{"compound": "the gas-phase reaction Ta(NtBu)Br3 → Ta(NtBu)Br2 + Br", "method": "a collision-limit estimate on ωB97M(2)//PBE0-D3(BJ)", "remark": "not checked against measurements", "log₁₀ of the upper-bound high-pressure-limit rate coefficient in s⁻¹ at 200 °C": -28.1, "log₁₀ of the upper-bound high-pressure-limit rate coefficient in s⁻¹ at 300 °C": -20.1, "log₁₀ of the upper-bound high-pressure-limit rate coefficient in s⁻¹ at 400 °C": -14.5}
{"compound": "gas-phase reaction Te(SMe)2 → Te(SMe) + SMe", "method": "a collision-limit estimate on r2SCAN-D4//PBE0-D3(BJ)", "remark": "not checked against measurements", "log₁₀ of the upper-bound high-pressure-limit rate coefficient in s⁻¹ at 200 °C": -3.4, "log₁₀ of the upper-bound high-pressure-limit rate coefficient in s⁻¹ at 300 °C": 0.5, "log₁₀ of the upper-bound high-pressure-limit rate coefficient in s⁻¹ at 400 °C": 3.2}